Calculations on BeB2O4 [Pmn2_1, No. 31] with PBE yield a net magnetization of 0.00 μB per atom. Calculations on wurtz-kesterite SnZnLi2Se4 with HSEsol yield a net magnetization of 0.00 μB per atom. With r2SCAN+U, we obtain for RbMnOCl2 [I4/mcm] a net magnetization of 0.00 μB per atom. With PBE, we obtain for orthorhombic ammonia borane (NH3BH3) a net magnetization of 0.00 μB per atom. Calculations on K4BeN2 [R-3m] with r2SCAN+rVV10 yield a net magnetization of 0.00 μB per atom. Calculations on boron carbide (B4C) [Cm, No. 8] with r2SCAN yield a net magnetization of 0.00 μB per atom. Calculations on MnCaNH [P4/nmm, No. 129] with r2SCAN+rVV10 yield a net magnetization of 0.00 μB per atom. With PBE, we obtain for IrYb [Pm-3m, No. 221] a net magnetization of 0.26 μB per atom. With r2SCAN, we obtain for TaAg2KS4 [I-42m, No. 121] a net magnetization of 0.00 μB per atom. With r2SCAN, we obtain for NaAsTe2 [Cc, No. 9] a net magnetization of 0.00 μB per atom. Calculations on orthorhombic triiron boride with r2SCAN yield a net magnetization of 1.79 μB per atom. With r2SCAN, we obtain for Al5PdY3 [P-62m, No. 189] a net magnetization of 0.00 μB per atom. Calculations on LaLiB2O5 [C2, No. 5] with r2SCAN yield a net magnetization of 0.00 μB per atom. With r2SCAN+rVV10, we obtain for PdSeS [P2_1, No. 4] a net magnetization of 0.00 μB per atom. With r2SCANh, we obtain for cesium auride oxide (Cs3AuO) [Pm-3m, No. 221] a net magnetization of 0.00 μB per atom. Calculations on L12 MgAg3 [Pm-3m] with r2SCAN yield a net magnetization of 0.00 μB per atom. With r2SCAN+rVV10, we obtain for ordered CsSn0.5Si0.5I3 [I4/m, No. 87] a net magnetization of 0.00 μB per atom. With r2SCAN+rVV10, we obtain for TaCCl [Pmmn] a net magnetization of 0.00 μB per atom. With r2SCAN0, we obtain for ScNaRb2F6 [Fm-3m, No. 225] a net magnetization of 0.00 μB per atom. Calculations on MgCdS2 [Pmc21] with r2SCAN+rVV10 yield a net magnetization of 0.00 μB per atom. With r2SCAN+rVV10, we obtain for CrFeAgS3 [Cm, No. 8] a net magnetization of 0.50 μB per atom. Calculations on Sc2Gd [P6/mmm, No. 191] with PBE yield a net magnetization of 0.00 μB per atom. With r2SCAN, we obtain for ReTiBa2O6 [P6_3mc, No. 186] a net magnetization of 0.00 μB per atom. Calculations on Mn2CaF6 [C2/m, No. 12] with r2SCAN yield a net magnetization of 0.00 μB per atom. With r2SCAN, we obtain for CuCs2Sb [Cmcm, No. 63] a net magnetization of 0.00 μB per atom. With r2SCAN, we obtain for Fe8CeSi4 [I4/mmm, No. 139] a net magnetization of 1.41 μB per atom. Calculations on Ni2Cs3I7 [Pmm2, No. 25] with r2SCAN+rVV10 yield a net magnetization of 0.00 μB per atom. Calculations on NiSnB2O6 [R-3, No. 148] with r2SCAN (remark: the magnetic order is undecided) yield a net magnetization of 0.00 μB per atom. With r2SCAN, we obtain for SnGaNi4Mg2 [P4/mmm, No. 123] a net magnetization of 0.00 μB per atom. With HSE06, we obtain for Mn3CoO4 [Pm, No. 6] a net magnetization of 0.25 μB per atom. Calculations on silver hexafluorotantalate (AgTaF6) [P4_2/mcm, No. 132] with r2SCAN yield a net magnetization of 0.00 μB per atom. Calculations on Ti2Lu2O5Se2 [I4/mmm, No. 139] with HSE06 yield a net magnetization of 0.00 μB per atom.